Formula & Space group & Theory & DD-r²SCANH Eg(min. direct) − Eg(fundamental) [eV] \\
\hline
tetragonal LiBaSF & P4/nmm, #129 & DD-r2SCANH with spin-orbit coupling & 0.00 \\
cubic potassium metatantalate & Fd-3m, #227 & DD-r2SCANH with spin-orbit coupling & 0.20 \\
monoclinic boron orthophosphate & Cc, #9 & DD-r2SCANH & 0.05 \\
rhombohedral Li2ZrTeO6 & R3, #146 & DD-r2SCANH with spin-orbit coupling & 0.35 \\
orthorhombic Ag2BiO3 & Pnn2, #34 & DD-r2SCANH with spin-orbit coupling & 0.01 \\
Rb2Li2SnO4 & P-1 & DD-r2SCANH with spin-orbit coupling & 0.00 \\
SbB2O4F & P31 & DD-r2SCANH with spin-orbit coupling & 0.08 \\
orthorhombic strontium metasilicate & P212121, #19 & DD-r2SCANH with spin-orbit coupling & 0.12 \\